RuGa2 [Fddd], at 1.5 GPa by HSE06 -> theoretical bandgap 0.6 eV; vs measured: RuGa2 (Fddd) at ambient pressure: band gap = 0.42 eV
PbZn2CdSe2Te2 [Cm] by HISS (remark: doubtful: the cell and its end members may not have kept one structure) -> mixing energy relative to PbCd3Se2Te2 and PbZn3Se2Te2 in the Cm structure 7.040 meV per atom
BaLa2TiO6 [R3] by PBEsol+U -> average ε∞ 4.821, direction-averaged n(0) 2.196, birefringence Δn (ne − no) -0.091
ordered Ba0.25Sr0.75Cl2 [Pm-3m, No. 221] by PBEsol -> formation energy -2.6 eV atom⁻¹
ordered MgSe0.4S0.2Te0.4 [Cm, No. 8] by revTPSS -> conduction-band effective mass 0.21 mₑ
CsMg4P2As [P4/mmm, No. 123] by PET-MAD-S 1.6 (machine-learned potential) -> Voigt–Reuss–Hill shear modulus 20.99 GPa, Hill-averaged Young's modulus 51.26 GPa, c11 88.68 GPa, c12 14.48 GPa, c13 9.44 GPa, c33 45.95 GPa
Ta2W2Ru [C2/m, No. 12] by r2SCAN -> V/N 16 Å^3/atom
InBiO4 [P2/c, No. 13], (001)-plane biaxial strain: +3% by LDA -> strain energy 15.79 meV per atom, half-trace of the in-plane stress tensor (compression negative) 6.202 GPa
ordered Cd0.5Zn0.5S [R3m, No. 160], [0001]–[11-20] shear strain: +1.5% by r2SCAN -> lowest zone-centre optic mode frequency (negative when imaginary) 33.44 1/cm
MoCu4 [R-3m, No. 166] by EAM (force field) (remark: without LO-TO splitting) -> maximum zone-center phonon frequency (no LO-TO splitting) 245 1/cm
Ta2PtPd [Cmmm, No. 65], (001)-plane biaxial strain: +1% by BEEF-vdW -> lowest zone-centre optic mode frequency (negative when imaginary) 56.61 1/cm
ordered RaBa0.5Sr1.5Se3 [Cm, No. 8] by PET-MAD-S 1.6 (machine-learned potential) -> formation energy -2.3 eV atom⁻¹
Al3P2As [Imm2] by GFN1-xTB (tight binding) -> ΘD (elastic) 423.5 K
LiAlS2 [P-4m2] by PBEsol -> bulk modulus B0 51 GPa
LiLu2RuO6 [P21/c] by PBEsol (remark: without LO-TO splitting) -> maximum zone-center phonon frequency (no LO-TO splitting) 674 1/cm
RbAgCaH4 [I4mm], on the lattice of RbKCaH4 by rev-vdW-DF2 -> theoretical bandgap 1.7 eV
KNa2CdH5 [Immm, No. 71] by r2SCAN+D4 -> formation energy -0.2 eV atom⁻¹
PbGe4Si [P3m1, No. 156] by LDA -> electronic density of states near the Fermi level (within about 0.2 eV) 0.124 states/eV per atom
AlNbO4 [P21/c] by r2SCAN -> harmonic average of the effective mass of holes over crystal directions 2.947 mₑ
MgAg2SiS4 [I-4, No. 82] by r2SCAN -> formation energy -0.8 eV atom⁻¹
HfTaB4 [Pmmm] by optB88-vdW -> electronic density of states near the Fermi level (within about 0.2 eV) 0.237 states/eV per atom
vacancy-ordered double perovskite rubidium hexabromostannate(IV) [Fm-3m, No. 225] by DD-r2SCANH -> theoretical bandgap 3.9 eV
CsRbLi2Zn2O4 [C222], +1% uniaxial strain along [001] by optB88-vdW+U -> theoretical lowest direct bandgap 2.788 eV
silicon(IV) sulfide [Pna21, No. 33], (001)-plane biaxial strain: -0.75% by r2SCAN -> strain energy 0.597 meV per atom, half-trace of the in-plane stress tensor (compression negative) -0.588 GPa